- α-quartz SiO2(0001) with 9.7 geminal silanols per nm², reaction O-H* + WF6 → O-WF5* + HF (first ligand exchange), periodic cell with a 1.44 nm² cross section: HSE06-D3(BJ)//r²SCAN+rVV10 calculated gap of the thin slab with its surface states (before the step) 7.64 eV, highest occupied level of the slab (before the step, relative to vacuum) -9.30 eV, lowest unoccupied level of the slab (before the step, relative to vacuum) -1.66 eV, calculated gap of the thin slab with its surface states (after the step, with any gaseous product gone) 4.43 eV, highest occupied level of the slab (after the step, with any gaseous product gone, relative to vacuum) -9.39 eV, lowest unoccupied level of the slab (after the step, with any gaseous product gone, relative to vacuum) -4.96 eV
- amorphous Si3N4 with 4.3 NH2 and 4.3 NH per nm², etch step (*N)2SiF2 + HF(g) + H2O(g) → (*N)SiF3 + *NH + H2O(g) (HF breaking the Si-N back bond, with H2O as the proton's relay; once the site has reacted with 1 HF), at the Si that starts bonded to F at 1.59, F at 1.60, N at 1.71 and N at 1.73 Å, whose 1.71 Å bond breaks, 1.16 nm² cell: HSE06-D3(BJ)//r²SCAN+rVV10 (remark: one patch of a glass that a learned potential made; one site of one small amorphous model; the surface is metastable, as it has a lower form) calculated gap of the thin slab with its surface states (before the step) 4.60 eV, highest occupied level of the slab (before the step, relative to vacuum) -5.65 eV, lowest unoccupied level of the slab (before the step, relative to vacuum) -1.05 eV
- (100)-oriented Si0.5Ge0.5 with every surface dimer passivated as Si–OH and Ge–H, on alternate sides of the dimer row, etch step (*GeH)(*Si)2Si(OH) + HF(g) + HF(g) → (*Si)2SiF(OH) + *GeH2 + HF(g) (HF breaking the Si-Ge dimer bond, with a second HF as the proton's relay), reactant geometry at Si: r(Si–O) = 1.66, r(Si–Si) = 2.35 and 2.36, r(Si–Ge) = 2.47 Å, scissile bond 2.47 Å, A_cell = 1.22 nm²: HSE06-D3(BJ)//r²SCAN+rVV10 (remark: its k-points omit Γ, so the gap may be too wide; one random arrangement of the alloy) calculated gap of the thin slab with its surface states (before the step) 1.89 eV, highest occupied level of the slab (before the step, relative to vacuum) -4.98 eV, lowest unoccupied level of the slab (before the step, relative to vacuum) -3.09 eV, calculated gap of the thin slab with its surface states (after the step, with any gaseous product gone) 1.97 eV, highest occupied level of the slab (after the step, with any gaseous product gone, relative to vacuum) -5.05 eV, lowest unoccupied level of the slab (after the step, with any gaseous product gone, relative to vacuum) -3.08 eV